At the r²SCAN level, the Zr₂N₂Se(0001) surface (P6₃/mmc) (top layer a half-occupied layer of Se, then Zr, from the bulk band edges) shows a VBM depth below vacuum of 6.25 eV.